Relaxed structures from a DFT study of Al(iPr-amd)(CH3)2 adsorbed on Al-terminated Ni2Al3(10-11)

They can include metastable forms and reference structures, such as a clean host or a free molecule. Learned potentials proposed many of the starting structures, and made any amorphous part.

A slab (Al97C10H23N2Ni48), relaxed in rev-vdW-DF2 with the first 80 atoms held:
180
Lattice="14.4624 0 0 -5.5086 13.3723 0 0 0 27.5" pbc="T T F"
Al 3.022 0.398 6
Al 11.372 2.069 6
Al 5.26 3.741 6
Al -0.852 5.412 6
Al 7.498 7.084 6
Al 1.386 8.755 6
Al 9.737 10.427 6
Al 3.625 12.099 6
Al 5.679 1.039 6.108
Al 8.526 1.554 6.054
Al -0.432 2.711 6.108
Al 2.414 3.226 6.054
Al 7.918 4.382 6.108
Al 10.764 4.897 6.054
Al 1.806 6.054 6.108
Al 4.652 6.569 6.054
Al 10.156 7.725 6.108
Al -1.46 8.24 6.054
Al 4.044 9.397 6.108
Al 6.891 9.912 6.054
Al -2.068 11.068 6.108
Al 0.779 11.583 6.054
Al 6.283 12.74 6.108
Al -5.333 13.255 6.054
Ni 1.365 1.507 7.418
Ni 9.716 3.178 7.418
Ni 3.604 4.85 7.418
Ni -2.508 6.521 7.418
Ni 5.842 8.193 7.418
Ni -0.27 9.864 7.418
Ni 8.081 11.536 7.418
Ni 1.969 13.207 7.418
Ni 10.133 0.478 7.528
Ni 4.022 2.149 7.528
Ni 12.372 3.821 7.528
Ni 6.26 5.492 7.528
Ni 0.148 7.164 7.528
Ni 8.498 8.835 7.528
Ni 2.386 10.507 7.528
Ni -3.725 12.178 7.528
Al 5.819 0.945 8.839
Al -0.292 2.617 8.839
Al 8.058 4.288 8.839
Al 1.946 5.96 8.839
Al 10.296 7.631 8.839
Al 4.184 9.303 8.839
Al -1.928 10.974 8.839
Al 6.423 12.646 8.839
Al 2.973 0.43 8.892
Al 8.477 1.587 8.946
Al 11.324 2.102 8.892
Al 2.365 3.258 8.946
Al 5.212 3.773 8.892
Al 10.716 4.929 8.946
Al -0.9 5.445 8.892
Al 4.604 6.601 8.946
Al 7.45 7.116 8.892
Al -1.508 8.273 8.946
Al 1.338 8.788 8.892
Al 6.843 9.944 8.946
Al 9.689 10.459 8.892
Al 0.73 11.616 8.946
Al 3.577 12.131 8.892
Al -5.381 13.287 8.946
Ni 10.275 0.383 10.257
Ni 4.163 2.054 10.257
Ni 12.514 3.726 10.257
Ni 6.402 5.397 10.257
Ni 0.29 7.069 10.257
Ni 8.64 8.74 10.257
Ni 2.529 10.412 10.257
Ni -3.583 12.083 10.257
Ni 12.932 1.025 10.366
Ni 6.82 2.696 10.366
Ni 0.708 4.368 10.366
Ni 9.058 6.04 10.366
Ni 2.946 7.711 10.366
Ni -3.166 9.383 10.366
Ni 5.185 11.054 10.366
Ni -0.927 12.726 10.366
Al 2.489 3.155 11.642
Al 10.836 4.851 11.641
Al 4.739 6.506 11.647
Al 6.981 9.874 11.643
Al 0.826 11.52 11.61
Al 5.805 0.943 11.704
Al 8.613 1.496 11.653
Al -0.292 2.622 11.686
Al 8.027 4.316 11.729
Al -0.96 5.468 11.748
Al 1.899 5.989 11.745
Al 10.306 7.638 11.689
Al -1.358 8.184 11.7
Al 1.311 8.82 11.749
Al 4.175 9.306 11.696
Al 6.39 12.659 11.713
Al -5.23 13.188 11.687
Al 2.953 0.453 11.839
Al 11.283 2.136 11.773
Al 5.176 3.787 11.774
Al 7.417 7.152 11.785
Al 9.655 10.472 11.812
Al -1.986 11.02 11.782
Al 3.531 12.148 11.775
Ni 13.069 0.938 13.134
Ni 6.983 2.58 13.182
Ni 0.896 4.26 13.176
Ni 9.241 5.931 13.223
Ni 3.124 7.573 13.178
Ni -2.975 9.322 13.214
Ni 5.349 10.923 13.187
Ni -0.744 12.564 13.245
Ni 1.245 1.537 13.296
Ni 9.635 3.245 13.281
Ni 3.538 4.868 13.27
Ni -2.587 6.628 13.306
Ni 5.748 8.27 13.298
Ni -0.353 9.852 13.256
Ni 8.016 11.627 13.266
Ni 1.882 13.261 13.273
Al 1.22 11.24 14.262
Al 5.55 1.093 14.428
Al -0.575 2.856 14.397
Al 2.688 2.98 14.418
Al 11.147 4.684 14.373
Al -0.728 5.581 14.405
Al 4.889 6.404 14.435
Al 10.004 7.876 14.379
Al 1.274 8.536 14.418
Al 3.843 9.489 14.411
Al 7.229 9.744 14.405
Al 8.732 1.414 14.451
Al 11.352 2.008 14.49
Al 5.292 3.737 14.492
Al 7.866 4.415 14.494
Al 7.482 7.057 14.496
Al 9.848 10.557 14.535
Al 3.692 12.154 14.485
Al 6.25 12.742 14.473
Al 2.958 0.266 14.602
Al 1.873 5.993 14.568
Al -1.446 8.207 14.735
Al -5.362 13.275 14.667
Al -1.804 10.996 14.796
H 0.134 12.281 16.237
H 13.65 0.934 16.45
H 11.67 6.72 16.474
Al -3.857 12.157 16.506
N -1.777 8.48 16.644
N -1.09 10.689 16.645
C 14.353 0.145 16.781
H 1.512 10.249 17.163
C -0.128 11.712 17.157
C -2.443 7.335 17.325
C -1.305 9.544 17.313
H 8.235 12.798 17.348
H 0.563 0.683 17.472
H 10.115 8.383 17.455
H -0.583 6.225 17.557
H 1.986 11.912 17.552
H -1.566 13.282 17.644
C 1.198 11.157 17.701
C -1.512 6.41 18.118
C 10.743 7.726 18.078
C -0.703 12.777 18.098
H 5.582 0.167 18.275
H -2.012 5.44 18.267
H 10.164 6.816 18.302
C -3.869 11.655 18.43
H -3.134 10.885 18.686
H 9.595 11.257 18.672
C -0.977 9.43 18.782
H 1.159 10.935 18.775
H -0.037 8.871 18.91
H 10.926 8.24 19.032
H -1.247 6.803 19.108
H -1.006 12.37 19.073
H -3.691 12.529 19.078
H -1.758 8.878 19.313
H -0.874 10.407 19.257

A slab (Al97C10H23N2Ni48), relaxed in rev-vdW-DF2 with the first 80 atoms held:
180
Lattice="14.4624 0 0 -5.5086 13.3723 0 0 0 27.5" pbc="T T F"
Al 3.022 0.398 6
Al 11.372 2.069 6
Al 5.26 3.741 6
Al -0.852 5.412 6
Al 7.498 7.084 6
Al 1.386 8.755 6
Al 9.737 10.427 6
Al 3.625 12.099 6
Al 5.679 1.039 6.107
Al 8.526 1.554 6.054
Al -0.432 2.711 6.107
Al 2.414 3.226 6.054
Al 7.918 4.382 6.107
Al 10.764 4.897 6.054
Al 1.806 6.054 6.107
Al 4.652 6.569 6.054
Al 10.156 7.725 6.107
Al -1.46 8.24 6.054
Al 4.044 9.397 6.107
Al 6.891 9.912 6.054
Al -2.068 11.068 6.107
Al 0.779 11.583 6.054
Al 6.283 12.74 6.107
Al -5.333 13.255 6.054
Ni 1.365 1.507 7.418
Ni 9.716 3.178 7.418
Ni 3.604 4.85 7.418
Ni -2.508 6.521 7.418
Ni 5.842 8.193 7.418
Ni -0.27 9.864 7.418
Ni 8.081 11.536 7.418
Ni 1.969 13.207 7.418
Ni 10.133 0.478 7.528
Ni 4.022 2.149 7.528
Ni 12.372 3.821 7.528
Ni 6.26 5.492 7.528
Ni 0.148 7.164 7.528
Ni 8.498 8.835 7.528
Ni 2.386 10.507 7.528
Ni -3.725 12.178 7.528
Al 5.819 0.945 8.839
Al -0.292 2.617 8.839
Al 8.058 4.288 8.839
Al 1.946 5.96 8.839
Al 10.296 7.631 8.839
Al 4.184 9.303 8.839
Al -1.928 10.974 8.839
Al 6.423 12.646 8.839
Al 2.973 0.43 8.892
Al 8.477 1.587 8.946
Al 11.324 2.102 8.892
Al 2.365 3.258 8.946
Al 5.212 3.773 8.892
Al 10.716 4.929 8.946
Al -0.9 5.445 8.892
Al 4.604 6.601 8.946
Al 7.45 7.116 8.892
Al -1.508 8.273 8.946
Al 1.338 8.788 8.892
Al 6.843 9.944 8.946
Al 9.689 10.459 8.892
Al 0.73 11.616 8.946
Al 3.577 12.131 8.892
Al -5.381 13.287 8.946
Ni 10.275 0.383 10.257
Ni 4.163 2.054 10.257
Ni 12.514 3.726 10.257
Ni 6.402 5.397 10.257
Ni 0.29 7.069 10.257
Ni 8.64 8.74 10.257
Ni 2.529 10.412 10.257
Ni -3.583 12.083 10.257
Ni 12.932 1.025 10.366
Ni 6.82 2.696 10.366
Ni 0.708 4.368 10.366
Ni 9.058 6.04 10.366
Ni 2.946 7.711 10.366
Ni -3.166 9.383 10.366
Ni 5.185 11.054 10.366
Ni -0.927 12.726 10.366
Al 8.596 1.501 11.635
Al 4.73 6.516 11.649
Al -1.383 8.196 11.635
Al 6.969 9.86 11.649
Al 0.875 11.518 11.644
Al 2.912 0.471 11.692
Al 5.791 0.971 11.713
Al 11.263 2.123 11.747
Al 2.502 3.148 11.723
Al 8.027 4.305 11.705
Al 10.846 4.843 11.668
Al -0.942 5.492 11.748
Al 1.95 5.941 11.694
Al 10.27 7.654 11.704
Al 4.145 9.329 11.746
Al -1.963 10.991 11.714
Al 6.442 12.649 11.693
Al -5.228 13.202 11.724
Al -0.345 2.652 11.766
Al 5.165 3.807 11.782
Al 7.414 7.14 11.784
Al 1.304 8.796 11.781
Al 9.64 10.489 11.782
Al 3.556 12.159 11.781
Ni -0.746 12.604 13.144
Ni 13.115 0.938 13.238
Ni 1.285 1.56 13.246
Ni 6.999 2.564 13.211
Ni 0.859 4.232 13.239
Ni 9.199 5.946 13.194
Ni 3.13 7.58 13.22
Ni -2.975 9.268 13.211
Ni 5.376 10.934 13.22
Ni 9.599 3.26 13.258
Ni -2.628 6.599 13.258
Ni 5.772 8.24 13.284
Ni -0.339 9.909 13.268
Ni 1.9 13.256 13.269
Ni 3.448 4.847 13.365
Ni 8.023 11.682 13.365
Al 3.026 0.388 14.307
Al 8.893 1.326 14.39
Al 11.438 2.218 14.406
Al 7.755 4.445 14.446
Al -0.963 5.297 14.407
Al 1.594 6.167 14.368
Al 4.945 6.316 14.399
Al 10.035 7.853 14.445
Al -1.11 7.989 14.391
Al 7.237 9.738 14.399
Al 6.095 12.894 14.366
Al 5.639 1.028 14.471
Al 5.145 3.588 14.465
Al 10.896 4.81 14.496
Al 7.505 7.079 14.516
Al 1.458 8.82 14.493
Al 4.049 9.393 14.53
Al 9.836 10.595 14.465
Al -2.069 11.106 14.473
Al 0.969 11.456 14.455
Al 3.591 12.008 14.493
Al -0.389 2.683 14.659
Al 2.431 3.045 14.812
Al -5.167 13.31 14.814
C 0.264 2.247 16.575
H 2.416 5.607 16.609
H 6.889 12.378 16.612
N 0.382 0.679 16.709
N 1.763 2.72 16.708
H 4.628 0.319 16.918
H 12.025 0.707 17.035
H 0.699 5.332 17.041
H -1.894 12.237 16.988
H 4.187 4.035 17.155
H 9.005 11.314 17.151
C 1.733 5.215 17.388
C -1.737 13.232 17.437
C 7.004 13.161 17.387
H 12.783 2.511 17.485
H -0.696 3.957 17.483
Al 2.13 0.983 17.595
C -0.65 2.868 17.625
C 2.101 3.774 17.74
C 8.479 13.348 17.739
C 3.604 3.716 18.034
C 9.085 11.971 18.032
H 3.948 2.71 18.316
H 1.868 5.862 18.27
H -4.317 12.021 18.318
H 6.451 12.803 18.27
H -1.427 13.068 18.486
H 14.032 0.565 18.667
H -0.364 2.675 18.672
H 1.569 3.516 18.668
H 3.849 4.396 18.864
H 8.539 11.492 18.86
C 1.87 1.158 19.572
H 1.793 0.15 20.018
H 2.775 1.605 20.02
H 1.015 1.735 19.957

A slab (Al97C10H23N2Ni48), relaxed in rev-vdW-DF2 with the first 80 atoms held:
180
Lattice="14.4624 0 0 -5.5086 13.3723 0 0 0 27.5" pbc="T T F"
Al 3.022 0.398 6
Al 11.372 2.069 6
Al 5.26 3.741 6
Al -0.852 5.412 6
Al 7.498 7.084 6
Al 1.386 8.755 6
Al 9.737 10.427 6
Al 3.625 12.099 6
Al 5.679 1.039 6.108
Al 8.526 1.554 6.054
Al -0.432 2.711 6.108
Al 2.414 3.226 6.054
Al 7.918 4.382 6.108
Al 10.764 4.897 6.054
Al 1.806 6.054 6.108
Al 4.652 6.569 6.054
Al 10.156 7.725 6.108
Al -1.46 8.24 6.054
Al 4.044 9.397 6.108
Al 6.891 9.912 6.054
Al -2.068 11.068 6.108
Al 0.779 11.583 6.054
Al 6.283 12.74 6.108
Al -5.333 13.255 6.054
Ni 1.365 1.507 7.418
Ni 9.716 3.178 7.418
Ni 3.604 4.85 7.418
Ni -2.508 6.521 7.418
Ni 5.842 8.193 7.418
Ni -0.27 9.864 7.418
Ni 8.081 11.536 7.418
Ni 1.969 13.207 7.418
Ni 10.133 0.478 7.528
Ni 4.022 2.149 7.528
Ni 12.372 3.821 7.528
Ni 6.26 5.492 7.528
Ni 0.148 7.164 7.528
Ni 8.498 8.835 7.528
Ni 2.386 10.507 7.528
Ni -3.725 12.178 7.528
Al 5.819 0.945 8.839
Al -0.292 2.617 8.839
Al 8.058 4.288 8.839
Al 1.946 5.96 8.839
Al 10.296 7.631 8.839
Al 4.184 9.303 8.839
Al -1.928 10.974 8.839
Al 6.423 12.646 8.839
Al 2.973 0.43 8.892
Al 8.477 1.587 8.946
Al 11.324 2.102 8.892
Al 2.365 3.258 8.946
Al 5.212 3.773 8.892
Al 10.716 4.929 8.946
Al -0.9 5.445 8.892
Al 4.604 6.601 8.946
Al 7.45 7.116 8.892
Al -1.508 8.273 8.946
Al 1.338 8.788 8.892
Al 6.843 9.944 8.946
Al 9.689 10.459 8.892
Al 0.73 11.616 8.946
Al 3.577 12.131 8.892
Al -5.381 13.287 8.946
Ni 10.275 0.383 10.257
Ni 4.163 2.054 10.257
Ni 12.514 3.726 10.257
Ni 6.402 5.397 10.257
Ni 0.29 7.069 10.257
Ni 8.64 8.74 10.257
Ni 2.529 10.412 10.257
Ni -3.583 12.083 10.257
Ni 12.932 1.025 10.366
Ni 6.82 2.696 10.366
Ni 0.708 4.368 10.366
Ni 9.058 6.04 10.366
Ni 2.946 7.711 10.366
Ni -3.166 9.383 10.366
Ni 5.185 11.054 10.366
Ni -0.927 12.726 10.366
Al 2.499 3.182 11.637
Al 10.836 4.847 11.641
Al 4.734 6.508 11.646
Al 6.97 9.863 11.64
Al 0.835 11.531 11.625
Al -5.262 13.193 11.639
Al 2.927 0.478 11.74
Al 5.786 0.948 11.729
Al 8.612 1.492 11.656
Al -0.308 2.63 11.704
Al 8.03 4.31 11.724
Al -0.962 5.473 11.736
Al 10.29 7.641 11.706
Al -1.355 8.188 11.703
Al 4.172 9.309 11.7
Al 6.379 12.672 11.735
Al 11.291 2.129 11.785
Al 5.183 3.789 11.775
Al 1.891 5.996 11.755
Al 7.414 7.145 11.786
Al 1.305 8.828 11.762
Al 9.652 10.48 11.787
Al -1.977 11.018 11.769
Al 3.536 12.145 11.782
Ni 13.102 0.919 13.198
Ni 6.989 2.58 13.178
Ni 0.9 4.248 13.194
Ni 9.24 5.913 13.209
Ni 3.116 7.579 13.187
Ni -2.993 9.301 13.188
Ni 5.356 10.932 13.2
Ni 7.999 11.589 13.241
Ni 1.264 1.567 13.275
Ni 9.644 3.239 13.289
Ni 3.547 4.879 13.262
Ni -2.572 6.625 13.318
Ni 5.736 8.258 13.292
Ni -0.381 9.883 13.306
Ni -0.723 12.553 13.281
Ni 1.891 13.256 13.285
Al 1.21 11.255 14.308
Al 3.008 0.327 14.399
Al -0.571 2.841 14.44
Al 2.707 3.009 14.421
Al 11.155 4.683 14.38
Al -0.712 5.586 14.38
Al 4.896 6.401 14.443
Al 10.057 7.791 14.432
Al 1.262 8.535 14.43
Al 3.836 9.496 14.419
Al 7.158 9.74 14.425
Al -5.109 13.088 14.431
Al 5.601 1.089 14.474
Al 8.728 1.421 14.464
Al 11.356 1.995 14.506
Al 5.3 3.732 14.494
Al 7.87 4.416 14.494
Al 7.499 7.066 14.496
Al 9.763 10.432 14.492
Al 3.71 12.164 14.498
Al 6.298 12.731 14.528
Al 1.889 5.989 14.584
Al -1.45 8.243 14.734
Al -2.028 11.019 14.715
H -1.43 6.448 16.542
H 0.706 10.81 16.605
H -1.093 12.697 16.604
N -1.712 8.464 16.73
N -1.932 10.825 16.8
Al -4.043 11.293 16.902
H 0.066 0.121 17.064
H 10.699 6.723 17.198
H 1.759 0.582 17.284
C -1.634 7.12 17.398
C -1.802 9.571 17.43
C -1.027 11.913 17.382
C 0.431 11.461 17.455
H 1.099 12.335 17.451
C -4.48 13.161 17.505
H 0.466 7.389 17.89
H 9.772 8.936 17.945
C 11.496 6.618 17.953
H 8.467 10.122 17.994
C 9.554 9.995 18.144
H 11.597 5.547 18.187
C -0.432 6.924 18.325
H -0.235 5.844 18.406
H 0.647 10.886 18.369
H -4.661 13.154 18.596
H 4.536 0.234 18.696
C -1.416 12.598 18.701
H -2.498 12.725 18.819
H 11.162 7.131 18.865
C -1.805 9.565 18.938
H 9.754 10.205 19.21
H -0.581 7.311 19.34
H -2.253 8.653 19.334
H -0.778 9.631 19.328
H -2.375 10.412 19.321
H -1.021 12.073 19.581

A slab (Al97C10H23N2Ni48), relaxed in rev-vdW-DF2 with the first 80 atoms held:
180
Lattice="14.4624 0 0 -5.5086 13.3723 0 0 0 27.5" pbc="T T F"
Al 3.022 0.398 6
Al 11.372 2.069 6
Al 5.26 3.741 6
Al -0.852 5.412 6
Al 7.498 7.084 6
Al 1.386 8.755 6
Al 9.737 10.427 6
Al 3.625 12.099 6
Al 5.679 1.039 6.107
Al 8.526 1.554 6.054
Al -0.432 2.711 6.107
Al 2.414 3.226 6.054
Al 7.918 4.382 6.107
Al 10.764 4.897 6.054
Al 1.806 6.054 6.107
Al 4.652 6.569 6.054
Al 10.156 7.725 6.107
Al -1.46 8.24 6.054
Al 4.044 9.397 6.107
Al 6.891 9.912 6.054
Al -2.068 11.068 6.107
Al 0.779 11.583 6.054
Al 6.283 12.74 6.107
Al -5.333 13.255 6.054
Ni 1.365 1.507 7.418
Ni 9.716 3.178 7.418
Ni 3.604 4.85 7.418
Ni -2.508 6.521 7.418
Ni 5.842 8.193 7.418
Ni -0.27 9.864 7.418
Ni 8.081 11.536 7.418
Ni 1.969 13.207 7.418
Ni 10.133 0.478 7.528
Ni 4.022 2.149 7.528
Ni 12.372 3.821 7.528
Ni 6.26 5.492 7.528
Ni 0.148 7.164 7.528
Ni 8.498 8.835 7.528
Ni 2.386 10.507 7.528
Ni -3.725 12.178 7.528
Al 5.819 0.945 8.839
Al -0.292 2.617 8.839
Al 8.058 4.288 8.839
Al 1.946 5.96 8.839
Al 10.296 7.631 8.839
Al 4.184 9.303 8.839
Al -1.928 10.974 8.839
Al 6.423 12.646 8.839
Al 2.973 0.43 8.892
Al 8.477 1.587 8.946
Al 11.324 2.102 8.892
Al 2.365 3.258 8.946
Al 5.212 3.773 8.892
Al 10.716 4.929 8.946
Al -0.9 5.445 8.892
Al 4.604 6.601 8.946
Al 7.45 7.116 8.892
Al -1.508 8.273 8.946
Al 1.338 8.788 8.892
Al 6.843 9.944 8.946
Al 9.689 10.459 8.892
Al 0.73 11.616 8.946
Al 3.577 12.131 8.892
Al -5.381 13.287 8.946
Ni 10.275 0.383 10.257
Ni 4.163 2.054 10.257
Ni 12.514 3.726 10.257
Ni 6.402 5.397 10.257
Ni 0.29 7.069 10.257
Ni 8.64 8.74 10.257
Ni 2.529 10.412 10.257
Ni -3.583 12.083 10.257
Ni 12.932 1.025 10.366
Ni 6.82 2.696 10.366
Ni 0.708 4.368 10.366
Ni 9.058 6.04 10.366
Ni 2.946 7.711 10.366
Ni -3.166 9.383 10.366
Ni 5.185 11.054 10.366
Ni -0.927 12.726 10.366
Al 8.605 1.513 11.646
Al 10.854 4.853 11.636
Al 4.729 6.548 11.643
Al -1.382 8.177 11.635
Al 0.849 11.522 11.648
Al 5.772 0.977 11.716
Al -0.325 2.615 11.73
Al 2.496 3.172 11.66
Al 8.038 4.306 11.705
Al 1.937 5.989 11.727
Al 7.404 7.137 11.748
Al 10.256 7.66 11.744
Al 6.986 9.847 11.691
Al -1.949 10.984 11.705
Al 3.505 12.178 11.686
Al -5.28 13.189 11.653
Al 2.918 0.45 11.775
Al 11.287 2.141 11.763
Al 5.173 3.818 11.778
Al -0.924 5.461 11.79
Al 1.293 8.801 11.778
Al 4.118 9.346 11.788
Al 9.656 10.492 11.753
Al 6.362 12.686 11.781
Ni 6.979 2.594 13.2
Ni 0.873 4.256 13.199
Ni 9.264 5.904 13.192
Ni -2.957 9.245 13.198
Ni 5.349 10.937 13.177
Ni -0.771 12.617 13.195
Ni 1.862 13.28 13.216
Ni 13.095 0.835 13.315
Ni 1.268 1.558 13.294
Ni 9.615 3.228 13.272
Ni 3.516 4.923 13.298
Ni -2.564 6.559 13.283
Ni 3.188 7.63 13.316
Ni 5.783 8.27 13.271
Ni -0.347 9.935 13.273
Ni 7.996 11.56 13.263
Al 3.613 12.107 14.304
Al 8.72 1.387 14.443
Al 11.301 1.909 14.435
Al 7.798 4.485 14.443
Al 11.074 4.65 14.405
Al 5.051 6.349 14.364
Al 7.609 7.171 14.411
Al -1.093 8.036 14.398
Al 9.707 10.307 14.426
Al -2.189 11.133 14.445
Al 1.003 11.47 14.45
Al -5.001 12.991 14.399
Al 3.06 0.433 14.49
Al 5.648 1.058 14.498
Al -0.558 2.752 14.47
Al 2.626 3.084 14.456
Al 5.238 3.686 14.495
Al -0.828 5.383 14.521
Al 1.703 6.163 14.459
Al 10.187 7.71 14.53
Al 1.526 8.891 14.461
Al 7.054 9.805 14.611
Al 6.283 12.551 14.747
Al 4.23 9.474 14.806
C 6.438 10.237 16.521
H 8.212 12.909 16.522
H 4.047 7.04 16.581
N 4.921 9.861 16.691
N 6.388 11.811 16.665
H 2.334 12.602 16.78
H 11.612 0.991 16.963
H 5.788 7.152 17.007
H 8.989 0.508 17.226
H 2.421 8.749 17.2
H 8.386 9.742 17.306
C 7.459 12.666 17.313
C 4.769 7.36 17.358
H 7.232 8.435 17.379
C 7.332 9.521 17.522
C 3.153 12.854 17.47
Al 4.703 11.612 17.637
C 12.304 0.611 17.732
C 4.536 8.826 17.73
H 13.068 1.386 17.901
C 3.052 9.003 18.068
H 4.582 6.721 18.236
H 9.007 11.378 18.216
H 2.799 10.029 18.374
C 8.289 12.154 18.496
H 2.713 12.891 18.484
H 5.118 9.031 18.641
H 7.137 9.747 18.581
H 11.738 0.479 18.667
H 2.773 8.332 18.894
H 8.871 13.01 18.87
H 7.661 11.792 19.32
C 4.992 11.404 19.602
H 5.81 10.754 19.946
H 4.069 11.029 20.078
H 5.168 12.396 20.051
